Calculated properties

## La2IrPdP2O2 [P-4m2, tetragonal]
DFT (r2SCAN) results
optical dielectric constant (real part, 633 nm): 7.0
ε″(633 nm): 1.2

## Y5IrPd2 [Pbam]
DFT (r2SCAN) results
σ_abs/V for a small spherical nanoparticle in water at λ = 400–700 nm: 21 μm²/μm³
σ_abs/V for a small spherical nanoparticle in water at λ = 700–1350 nm: 5.9 μm²/μm³

## Y6ScMg5 [Immm, orthorhombic]
DFT (r2SCAN) results
elastic constant C11: 82.3 GPa
elastic constant C12: 37.9 GPa
elastic constant C13: 8.2 GPa
elastic constant C22: 56.0 GPa
elastic constant C23: 35.9 GPa
elastic constant C33: 88.0 GPa

## AgC3O2N4H3 [P-1]
r2SCAN+rVV10 results
C–H nearest-neighbor distance: 1.08 Å
C–O nearest-neighbor distance: 1.25 Å
shortest N–N distance: 1.29 Å
C–N nearest-neighbor distance: 1.32 Å
Ag–O nearest-neighbor distance: 2.24 Å

## NaLi3Ce2Se6 [C2/m, monoclinic]
DFT (r2SCAN) results
V_zz at the Na nucleus: 0.174 ×10²¹ V/m²
quadrupole asymmetry parameter for sodium: 0.65
magnitude of the Na quadrupole coupling constant: 0.437 MHz
highest-frequency Na NQR line: 0.233 MHz

## C12H22N6O10 [P-1, triclinic]
r2SCAN + SOC results
SOC-corrected r2SCAN band gap: 2.90 eV

## Ta4MoIr5 [P4/mmm, tetragonal]
DFT (r2SCAN) results
Fermi-level DOS including spin-orbit effects: 0.71 per eV per atom

## Rh2InSi [Cmcm, orthorhombic]
DFT (r2SCAN) results
Rh–Si nearest-neighbor distance: 2.40 Å
Rh–In nearest-neighbor distance: 2.83 Å